Calculated properties

HSE06 run on alpha-alumina (R3̄c), H-Hf pair (Hᵢ–Hf_Al), charge -1, spin 1/2, about C1 symmetry, nucleus: O with 3 Al at 1.81 to 1.91 Å and 1 Hf at 2.09 Å, 2.09 Å from the atom with the most spin finished: ¹⁷O A-tensor eigenvalue of smallest magnitude = 6.50 MHz, principal component of A(¹⁷O) with the second-largest magnitude = 8.03 MHz, ¹⁷O A-tensor eigenvalue of largest magnitude = -8.91 MHz, core-polarization contribution to the ¹⁷O isotropic hyperfine coupling constant = 2.66 MHz
HSE06 run on monoclinic ZrO2 (P21/c), Ga on Zr's site next to a vacancy of O, charge -2, spin 1/2, on the O site with 3 Zr at a mean 2.09 Å, about C1 symmetry, nucleus: O with 4 Zr at 2.14 to 2.28 Å, 2.21 Å from the atom with the most spin finished: ¹⁷O A-tensor eigenvalue of smallest magnitude = 4.72 MHz, principal component of A(¹⁷O) with the second-largest magnitude = 6.97 MHz, ¹⁷O A-tensor eigenvalue of largest magnitude = -12.0 MHz, core-polarization contribution to the ¹⁷O isotropic hyperfine coupling constant = 3.07 MHz
HSE06 run on monoclinic hafnium oxide, Ta-Sr pair (Ta_Hf–Sr_Hf), charge -2, spin 1/2, about C1 symmetry, nucleus: O with 3 Hf at 2.06 to 2.33 Å and 1 Ta at 2.29 Å, 2.29 Å from the atom with the most spin finished: ¹⁷O A-tensor eigenvalue of smallest magnitude = 2.08 MHz, principal component of A(¹⁷O) with the second-largest magnitude = 4.36 MHz, ¹⁷O A-tensor eigenvalue of largest magnitude = -7.31 MHz, core-polarization contribution to the ¹⁷O isotropic hyperfine coupling constant = 1.17 MHz